First-principles data

compound & symmetry & case & theory & remark & result \\
\hline
Sr$_8$AuP$_5$ & I-4, tetragonal & Se dopant on a P site (site 2 of 2), 1-in-10 replacement & hybrid DFT (HSE06) & - & calculated maximum bandgap in the neighbourhood of the Fermi energy 1.109 eV; calculated gap between the highest occupied and lowest unoccupied levels 0.185 eV; net spin magnetisation per cell 1 μB; largest atomic spin magnetic moment 0.054 μB \\
ordered ZnSe$_{0.125}$Te$_{0.875}$ & P3m1, trigonal & neutral Te-site vacancy (site 1 of 7), 48-atom supercell, referenced to the pure elements & DFT (LDA) & doubtful: it includes the strain energy of another functional's geometry & formation energy 3.80 eV \\